Simulation summary

Task: estimate the transition-state theory on optB88-vdW//r2SCAN+rVV10 (no better than guessing on published processes) result for the initial uptake of tetrakis(dimethylamido)molybdenum with no inhibitor on Ru(0001) (clean) vs. a-SiO$_2$ (4.1 OH nm⁻²) (partial pressure of the precursor: 10 Pa) (remark: r2SCAN+rVV10 missed its lab check on sticking probabilities; first steps on ideal surfaces, not a film's selectivity; one patch of a glass that a learned potential made; the slab has a lower form; this approach missed its lab check on selectivity; uptake on Ru(0001) may be too high; uptake on SiO2 may be too high).
Answer: log10 uptake rate on Ru(0001) minus log10 uptake rate on SiO$_2$ at 150 °C 0.0, log10 uptake rate on Ru(0001) minus log10 uptake rate on SiO$_2$ at 250 °C 0.0 and log10 uptake rate on Ru(0001) minus log10 uptake rate on SiO$_2$ at 350 °C 0.0